DFT results

Calculations on SbSO4Cl (space group Cc, monoclinic) (element: Sb) with r2SCAN yield a span of antimony-121 isomer shifts δ over all sites of 0.00 mm/s and a ¹²¹Sb quadrupole coupling constant of 16.05 mm/s.